DFT results

Compound & System & Method & Remark & Result \\
\hline
cleavage of the In–O bond by aqueous Cl⁻ in the In(OH)2(H2O)-OIn(OH)2(H2O) cluster model of In2O3 & microsolvated by 3 extra waters, 1 mol/L etchant, metal binds the entering ligand first & ωB97M-V/SMD//B3LYP-D4 & this method missed its lab check; the change with temperature is unreliable; the metal has fewer neighbors than in many solids, so may react far more easily than its film; the metal may hold too few waters; ωB97M-V's barriers on metals are below measured ones; forms with a further bridge, which can be much lower, were left out & Gibbs free energy barrier at 80 °C (largest rise from the reactants or any preceding minimum) 48.4 kJ mol⁻¹; log10 of the reaction rate per bond in 1/s from the Eyring equation at 80 °C with 1 M etchant 5.7 \\
aqueous cleavage of the Si-Si bond of SiH(OSiH3)(SiH3)-SiH3 (a cluster model of silicon's native oxide) by F⁻ & associative pathway, 3 additional explicit waters, etchant concentration 1 mol/L & ωB97M-V/SMD//B3LYP-D4 & this method missed its lab check; the change with temperature is unreliable; B3LYP-D4 and ωB97M-V disagree, so the saddle may be misplaced & Gibbs free energy barrier at 80 °C (largest rise from the reactants or any preceding minimum) 75.0 kJ mol⁻¹; log10 of the reaction rate per bond in 1/s from the Eyring equation at 80 °C with 1 M etchant 1.8 \\
aqueous cleavage of the Si-P bond of SiH2(OH)-PH2 (a cluster model of phosphorus-doped silicon) by OH⁻ & associative pathway, 3 additional explicit waters, etchant concentration 1 mol/L & ωB97M-V/SMD//B3LYP-D4 & this method missed its lab check; the change with temperature is unreliable & Gibbs free energy barrier at 80 °C (largest rise from the reactants or any preceding minimum) 58.2 kJ mol⁻¹; log10 of the reaction rate per bond in 1/s from the Eyring equation at 80 °C with 1 M etchant 4.3 \\
the aqueous oxidation of the Si-Si bond of SiF3-SiH3 (a cluster model of silicon) by H2O2 & 3 further explicit waters, etchant at 1 mol/L, multistep oxidation & ωB97M-V/SMD//B3LYP-D4 & this method missed its lab check; the change with temperature is unreliable & Gibbs free energy barrier at 80 °C (largest rise from the reactants or any preceding minimum) 73.9 kJ mol⁻¹; log10 of the reaction rate per bond in 1/s from the Eyring equation at 80 °C with 1 M etchant 1.9 \\
aqueous-phase hydrolysis of the Ge-O linkage by H3O⁺ in the Ge(OH)3-OGeH3 cluster representing GeO2 & associative pathway, 3 additional explicit waters, etchant concentration 1 mol/L & ωB97M-V/SMD//B3LYP-D4 & this method missed its lab check; the change with temperature is unreliable; probably too high, as the hydronium must stay beside the bond & Gibbs free energy barrier at 80 °C (largest rise from the reactants or any preceding minimum) 66.7 kJ mol⁻¹; log10 of the reaction rate per bond in 1/s from the Eyring equation at 80 °C with 1 M etchant 3.0; Gibbs free energy barrier at 160 °C (largest rise from the reactants or any preceding minimum) 85.0 kJ mol⁻¹; log10 of the reaction rate per bond in 1/s from the Eyring equation at 160 °C with 1 M etchant 2.7 \\
HF-assisted hydrolysis of the Si–H bond of the silicon cluster model Si(SiH3)3-H in aqueous solution & associative pathway, 3 additional explicit waters, etchant concentration 1 mol/L & ωB97M-V/SMD//B3LYP-D4 & this method missed its lab check; the change with temperature is unreliable & Gibbs free energy barrier at 80 °C (largest rise from the reactants or any preceding minimum) 151.7 kJ mol⁻¹; log10 of the reaction rate per bond in 1/s from the Eyring equation at 80 °C with 1 M etchant -9.6 \\
silicon nitride Si-N hydrolysis (aqueous, H2PO4⁻-assisted, cluster model Si(OH)3-N(SiH3)2) & associative pathway, 3 additional explicit waters, etchant concentration 1 mol/L & ωB97M-V/SMD//B3LYP-D4 & this method missed its lab check; the change with temperature is unreliable; ωB97M-V's Si-N barriers are far below those from measured etch rates & Gibbs free energy barrier at 80 °C (largest rise from the reactants or any preceding minimum) 93.9 kJ mol⁻¹; log10 of the reaction rate per bond in 1/s from the Eyring equation at 80 °C with 1 M etchant -1.0; Gibbs free energy barrier at 160 °C (largest rise from the reactants or any preceding minimum) 110.8 kJ mol⁻¹; log10 of the reaction rate per bond in 1/s from the Eyring equation at 160 °C with 1 M etchant -0.4 \\
aqueous Si-N scission with OH⁻ as the etching species (Si(NH2)3-N(CH3)SiH3 cluster for SiCN) & associative pathway, 3 additional explicit waters, etchant concentration 1 mol/L & ωB97M-V/SMD//B3LYP-D4 & this method missed its lab check; the change with temperature is unreliable; ωB97M-V's Si-N barriers are far below those from measured etch rates & Gibbs free energy barrier at 80 °C (largest rise from the reactants or any preceding minimum) 75.7 kJ mol⁻¹; log10 of the reaction rate per bond in 1/s from the Eyring equation at 80 °C with 1 M etchant 1.7 \\
aqueous Ge-Si scission with OH⁻ as the etching species (GeF3-SiH3 cluster for SiGe) & associative pathway, 3 additional explicit waters, etchant concentration 1 mol/L & ωB97M-V/SMD//B3LYP-D4 & this method missed its lab check; the change with temperature is unreliable; ωB97M-V's barriers for Ge and SiGe are far above those from measured etch rates & Gibbs free energy barrier at 80 °C (largest rise from the reactants or any preceding minimum) 155.2 kJ mol⁻¹; log10 of the reaction rate per bond in 1/s from the Eyring equation at 80 °C with 1 M etchant -10.1 \\
OH⁻-induced Si–O bond scission in Si(CH3)2F–OSiH3 (low-k OSG cluster model) in aqueous solution & associative pathway, 3 additional explicit waters, etchant concentration 1 mol/L & ωB97M-V/SMD//B3LYP-D4 & this method missed its lab check; the change with temperature is unreliable & Gibbs free energy barrier at 80 °C (largest rise from the reactants or any preceding minimum) 59.8 kJ mol⁻¹; log10 of the reaction rate per bond in 1/s from the Eyring equation at 80 °C with 1 M etchant 4.0 \\
cleavage of the Ge–Sn bond by aqueous F⁻ in the GeH2(OH)-SnH3 cluster model of GeSn & adduct-free direct pathway, 1 M etchant, 3 added explicit waters & ωB97M-V/SMD//B3LYP-D4 & this method missed its lab check; the change with temperature is unreliable & Gibbs free energy barrier at 80 °C (largest rise from the reactants or any preceding minimum) 140.4 kJ mol⁻¹; log10 of the reaction rate per bond in 1/s from the Eyring equation at 80 °C with 1 M etchant -7.9 \\
cleavage of the Si–O bond by aqueous F⁻ in the Si(OH)3-OSi(OH)3 cluster model of SiO2 & associative pathway, 6 additional explicit waters, etchant concentration 1 mol/L & ωB97M-V/SMD//B3LYP-D4 & this method missed its lab check; the change with temperature is unreliable & Gibbs free energy barrier at 80 °C (largest rise from the reactants or any preceding minimum) 53.2 kJ mol⁻¹; log10 of the reaction rate per bond in 1/s from the Eyring equation at 80 °C with 1 M etchant 5.0 \\